Formula, Space group, Functional, Result
Mo3GaC2, #194, r2SCAN, mass per unit volume 8.71 g/cm3; signed distance to the hull of all other phases (positive above) 65 meV atom⁻¹; cohesive energy of the solid 5.93 eV atom⁻¹; N(E_F) 0.46 per eV per atom
FeOsO4, #113, r2SCAN, mass per unit volume 8.15 g/cm3; signed distance to the hull of all other phases (positive above) 10 meV atom⁻¹; cohesive energy of the solid 5.38 eV atom⁻¹